We ran HSE06 on r²SCAN geometries on Te_As at the Ga core of the 90° Shockley partial dislocation in GaAs in F-43m (Burgers vector 1/6⟨112⟩, line along ⟨110⟩, glide plane (111), core structure: glide set, with the double-period reconstruction, one defect per 16.0 Å of line) (remark: the same calculation in r2SCAN missed its lab check in Si; includes the potential of a charged line, which depends on the cell) and found that its dislocation binding energy for a Fermi level 0.45 eV above the valence band maximum, positive if attractive is 0.58 eV and its dislocation binding energy for a Fermi level 1.19 eV above the valence band maximum, positive if attractive is 0.58 eV.
We ran RPBE on PBEsol geometries on substitutional Rh (Cu site) at the 1/2⟨110⟩ dislocation of 60° character in Cu in Fm-3m (Burgers vector b = 1/2⟨110⟩, ξ = ⟨110⟩, glide on (111), linear defect density of 1 per 7.6 Å) (remark: the same calculation in r2SCAN missed its lab check) and found that its defect–dislocation interaction energy, with attraction counted as positive is 0.06 eV.
We ran r²SCAN on Sb replacing Te at a full screw dislocation in CdTe in F-43m (Burgers vector 1/2⟨110⟩, line along ⟨110⟩, core structure: shuffle set, in the middle of a six-membered ring, one defect per 18.5 Å of line) (remark: this method missed its lab check in Si; the core shifts or is rebuilt, so it depends on the defects' spacing) and found that its E_b to the dislocation (E_b > 0 attractive), E_F at midgap, q_core = +1, q_bulk = -1 is 0.17 eV, its segregation energy to the dislocation for charge state +1, sign chosen so that positive means attraction is 1.18 eV, its segregation energy to the dislocation for charge state 0, sign chosen so that positive means attraction is 0.37 eV and its segregation energy to the dislocation for charge state -1, sign chosen so that positive means attraction is 0.10 eV.
We ran dielectric-dependent r²SCAN hybrid on r²SCAN geometries on In on Si's site at the Si core of the basal 30° Shockley partial in SiC in P63mc (4H polytype, Burgers vector 1/3⟨1-100⟩, line along ⟨11-20⟩, glide plane (0001), core structure: glide set, with its core atoms paired along the line, one defect per 12.3 Å of line) (remark: the same calculation in r2SCAN missed its lab check in Si) and found that its segregation energy to the dislocation for charge state -1, sign chosen so that positive means attraction is 0.78 eV.
When Ar on Mo's site at the 1/2⟨111⟩ screw dislocation in Mo in Im-3m (Burgers vector 1/2⟨111⟩, line along ⟨111⟩, one defect per 8.1 Å of line) is calculated with RPBE on PBEsol geometries (remark: the same calculation in r2SCAN missed its lab check in other metals), the defect–dislocation interaction energy, with attraction counted as positive is 1.37 eV.
When nitrogen interstitial at the 30° Shockley partial in Si in Fd-3m (Burgers vector 1/6⟨112⟩, line along ⟨110⟩, glide plane (111), core structure: glide set, with its core atoms paired along the line, one defect per 15.4 Å of line) is calculated with r²SCAN (remark: this method missed its lab check), the dislocation binding energy for a Fermi level 0.14 eV above the valence band maximum, positive if attractive is 1.27 eV and the dislocation binding energy for a Fermi level 0.73 eV above the valence band maximum, positive if attractive is 1.32 eV.
When interstitial N at the 30° Shockley partial in Ge in Fd-3m (Burgers vector 1/6⟨112⟩, line along ⟨110⟩, glide plane (111), core structure: glide set, with its core atoms paired along the line, one defect per 16.1 Å of line) is calculated with r²SCAN (remark: this method missed its lab check in Si), the segregation energy to the dislocation for charge state -1, sign chosen so that positive means attraction is 1.59 eV.
We ran RPBE on PBEsol geometries on Cl_i at the pure edge dislocation, b = (1/2)⟨110⟩, in Ir in Fm-3m (Burgers vector b = 1/2⟨110⟩, ξ = ⟨112⟩, glide on (111), linear defect density of 1 per 9.4 Å) (remark: the same calculation in r2SCAN missed its lab check in other metals) and found that its defect–dislocation interaction energy, with attraction counted as positive is 6.09 eV.
When Cr replacing Co at the 1/3⟨11-20⟩(0001) edge dislocation in Co in P6_3/mmc (1/3⟨11-20⟩(0001) slip system, line direction ξ = ⟨1-100⟩, 1 defect per 8.7 Å of line length) is calculated with r²SCAN on RPBE geometries (remark: this method missed its lab check in other metals; only the best place tried, as it's hardly bound or is repelled; this method wrongly puts fcc cobalt below hcp), the defect–dislocation interaction energy, with attraction counted as positive is -0.02 eV.
We ran HSE06 on r²SCAN geometries on Mg substituting for Ga at an a-type threading edge dislocation (TED) in GaN in P6_3mc (Burgers vector 1/3⟨11-20⟩, line along [0001], glide plane (1-100), core structure: 5/7 ring, one defect per 10.4 Å of line) (remark: the same calculation in r2SCAN missed its lab check in Si; an atom probe ranks the edge and mixed cores the other way) and found that its E_bind to the dislocation, positive when bound, E_F at 51% of E_g from the valence band maximum, q_core = 0 and q_bulk = -1 is 0.99 eV, its segregation energy to the dislocation for charge state 0, sign chosen so that positive means attraction is 2.52 eV and its segregation energy to the dislocation for charge state -1, sign chosen so that positive means attraction is 0.81 eV.
We ran RPBE on PBEsol geometries on interstitial H at the 1/2⟨111⟩ edge dislocation in W in Im-3m (Burgers vector 1/2⟨111⟩, line along ⟨112⟩, glide plane (110), one defect per 7.7 Å of line) (remark: the same calculation in r2SCAN missed its lab check) and found that its defect–dislocation interaction energy, with attraction counted as positive is 0.83 eV.
When substitutional W on the Ta site at the 1/2⟨111⟩ edge dislocation in Ta in Im-3m (Burgers vector b = 1/2⟨111⟩, ξ = ⟨112⟩, glide on (110), linear defect density of 1 per 8.0 Å) is calculated with PBEsol (remark: the same calculation in r2SCAN missed its lab check), the defect–dislocation interaction energy, with attraction counted as positive is 0.06 eV.
When substitutional Pd on the Rh site at the 1/2⟨110⟩ edge dislocation in Rh in Fm-3m (Burgers vector b = 1/2⟨110⟩, ξ = ⟨112⟩, glide on (111), linear defect density of 1 per 9.3 Å) is calculated with r²SCAN on PBEsol geometries (remark: this method missed its lab check in other metals), the defect–dislocation interaction energy, with attraction counted as positive is 0.25 eV.
When In on Zn's site at the threading mixed (a+c) dislocation in ZnO in P63mc (Burgers vector 1/3⟨11-23⟩, line along [0001], glide plane (1-100), lowest core structure found, one defect per 10.4 Å of line) is calculated with r²SCAN (remark: this method missed its lab check in Si; may not be converged with the cell's size), the dislocation binding energy for a Fermi level 0.11 eV above the valence band maximum, positive if attractive is 0.73 eV and the dislocation binding energy for a Fermi level 1.19 eV above the valence band maximum, positive if attractive is 0.73 eV.
We ran r²SCAN on RPBE geometries on interstitial N at the 1/2⟨110⟩ edge dislocation in Ni in Fm-3m (Burgers vector 1/2⟨110⟩, line along ⟨112⟩, glide plane (111), one defect per 8.7 Å of line) (remark: this method missed its lab check) and found that its defect–dislocation interaction energy, with attraction counted as positive is 0.66 eV.
We ran r²SCAN on Be_In at the In core of the 30° Shockley partial dislocation in InP in F-43m (Burgers vector 1/6⟨112⟩, line along ⟨110⟩, glide plane (111), core structure: glide set, with its core atoms paired along the line, one defect per 16.7 Å of line) (remark: this method missed its lab check in Si; includes the potential of a charged line, which depends on the cell) and found that its dislocation binding energy for a Fermi level 0.56 eV above the valence band maximum, positive if attractive is 0.95 eV and its dislocation binding energy for a Fermi level 1.01 eV above the valence band maximum, positive if attractive is 0.05 eV.